Formula & System & Functional & Remark & Result \\
\hline
H on O's site in a stack of amorphous Al2O3 between Mo(110) electrodes & 8.8 Å from the electrode's outer plane at interface 1, in the amorphous Al2O3, at a site bonded to 3 Al, 8.9×10¹³ per cm² & DFT-HSE06 & one site in one model; the defect moves or rebonds away from this site & stable charge state for EF at the electrode Fermi level 1 e; number of electrons the electrode gains from the defect, from Bader analysis 0.33; minimum bond length at the H atom (H–Al bond) 1.6 Å; net atomic charge of H from Bader analysis -0.78 e \\
O vacancy in a TiN(001)/amorphous Al2O3/TiN(001) stack & amorphous Al2O3 region, 7.1 Å away from the last atomic plane of the electrode at interface 1, bonded to 3×Al, 8.6×10¹³ cm⁻² & DFT-r2SCAN & one site in one model; another charge is nearly as low & stable charge state for EF at the electrode Fermi level 0.00 e; number of electrons the electrode gains from the defect, from Bader analysis -0.09; shortest Al···Al distance across the vacancy site 3.32 Å \\
N at the position of one O atom in amorphous HfO2 between Ru(0001) electrodes & amorphous HfO2 region, 9.3 Å away from the last atomic plane of the electrode at interface 1, bonded to 3×Hf, 10.5×10¹³ cm⁻² & DFT-r2SCAN & one site in one model & stable charge state for EF at the electrode Fermi level -1 e; number of electrons the electrode gains from the defect, from Bader analysis -0.40; net atomic charge of N from Bader analysis -1.67 e; minimum bond length at the N atom (N–Hf bond) 1.97 Å \\
interstitial O in a stack of monoclinic HfO2(010) between TiN(001) electrodes with 7.5 extra O per nm² & interface 2, 9.9 Å between the defect and the outermost electrode plane, in m-phase HfO2, 9.4·10¹³ cm⁻² & DFT-HSE06 & one site in one model & stable charge state for EF at the electrode Fermi level -2 e; number of electrons the electrode gains from the defect, from Bader analysis -0.77; minimum bond length at the O atom (O–Hf bond) 2.07 Å; net atomic charge of O from Bader analysis -1.34 e \\
interstitial H in a stack of amorphous SiO2 between Ru(0001) electrodes with 1.1 more O per nm² & 9.7 Å from the electrode's outer plane at interface 1, in the amorphous SiO2, 10.5×10¹³ per cm² & LAK & one site in one model & stable charge state for EF at the electrode Fermi level 1 e; number of electrons the electrode gains from the defect, from Bader analysis 0.54; net atomic charge of H from Bader analysis 0.68 e \\
an O vacancy in a stack of orthorhombic Hf0.5Zr0.5O2 between TiN(111) electrodes with 5.6 more O per nm² & 6.2 Å from the electrode's outer plane at interface 2, in the orthorhombic Hf0.5Zr0.5O2, at a site bonded to 2 Hf + 1 Zr, 6.3×10¹³ per cm² & LAK & one site in one model; the oxide holds a little charge at the Fermi level & stable charge state for EF at the electrode Fermi level 0.00 e \\
O vacancy in amorphous Ta2O5 stack with TiN(001) electrodes and 5.2 extra O per nm² & amorphous Ta2O5 region, 8.4 Å away from the last atomic plane of the electrode at interface 2, bonded to 3×Ta, 8.6×10¹³ cm⁻² & DFT-HSE06 & one site in one model & stable charge state for EF at the electrode Fermi level 2 e; number of electrons the electrode gains from the defect, from Bader analysis 0.60; shortest Ta···Ta distance across the vacancy site 3.44 Å \\
N in place of O in the a-ZrO2 stack between TiN(001) electrodes, with an added 5.2 O/nm² & amorphous ZrO2 region, 9.7 Å away from the last atomic plane of the electrode at interface 2, bonded to 4×Zr, 8.6×10¹³ cm⁻² & LAK & one site in one model; the defect moves or rebonds away from this site & stable charge state for EF at the electrode Fermi level -1 e; number of electrons the electrode gains from the defect, from Bader analysis -0.34; net atomic charge of N from Bader analysis -1.73 e \\